Calculated properties

* Zn4Si3GeN8 (space group P1), neutral Si vacancy (site 2 of 3), 32-atom cell: r2SCAN average outward relaxation of the first-neighbor shell around the defect 0.299 Å, maximum host-atom displacement Δr_max 0.334 Å